First-principles data

EAM (force field) gives AlAgZr (P6_3/mmc, hexagonal) (remark: doubtful: it relaxed to a cell whose proportions differ from the given one's by over 8%) a cell volume per atom of 19.5 A^3/atom.

r2SCAN+SOC gives PdPt(11-20) (P-6m2, hexagonal) (9.5 Å slab) (remark: doubtful: it includes the strain energy of another functional's geometry) a surface energy γ of 1.91 J m-2.

DFT-r2SCAN predicts that an As-for-Si substitution (As_{Si}) in Pd2ZrSi2 (I4/mmm, tetragonal) (1 in every 10 substituted) has a near-Fermi-level density of states (DOS, window half-width ≈ 0.4 eV) of 0.460 states/eV per atom.

DFT-r2SCAN gives GaAlAg2S4 (C2, monoclinic) a cell volume per atom of 21.3 A^3/atom.

PBEsol+U predicts that V2HfCaO8(100) (I-4m2, tetragonal) (10.5 Å slab) (remark: doubtful: it includes the strain energy of another functional's geometry) has a surface energy γ of 0.54 J m-2.

DFT-r2SCAN gives W2Si (I4/mcm) an a-axis length of 5.943 Å and a cell length c of 4.896 Å.

DFT (LDA) predicts that AlRhRuSi (F-43m, cubic) (remark: doubtful: it includes the strain energy of another functional's geometry) has an E_f of -0.82 eV/atom.

DFT-r2SCAN predicts that a Cd-for-In substitution (Cd_{In}) in InRuBa2O6 (Fm-3m, cubic) (1 in every 4 substituted) (remark: not the ground state) has an a-axis length of 8.238 Å, an average bond length at the dopant site (6 nearest neighbors) of 2.219 Å and an atomic volume change ΔΩ/Ω0 of 0.810 %.

DFT (LDA) predicts that a neutral vacant Ge site (Va_{Ge}) (next to 1 Ge and 3 Si) in SnGeSi4 (P3m1, trigonal) (supercell size: 36 atoms) has a near-Fermi-level density of states (DOS, window half-width ≈ 0.4 eV) of 0.178 states/eV per atom.

DFT-HSE06 gives In3Al2YTe6 (C2/m, monoclinic) (remark: doubtful: it includes the strain energy of another functional's geometry) an E_f of -0.59 eV/atom.

HSE12s gives a Sc-for-Ca substitution (Sc_{Ca}) in MgCaSb (I4/mmm, tetragonal) (1 in every 18 substituted) a near-Fermi-level density of states (DOS, window half-width ≈ 0.4 eV) of 0.170 states/eV per atom.

WC predicts that MnCo6P4 (P-6m2) has a near-Fermi-level density of states (DOS, window half-width ≈ 0.4 eV) of 0.611 states/eV per atom, a degree of spin polarisation around EF of -26.54 % and a maximum local spin moment of 3.487 μB.